DFT results

RhBaO3 in P63/mmc, no. 194 by DFT-r2SCAN (remark: the crystal is unstable) -> reaction energy for O2 evolution 2.24 eV per molecule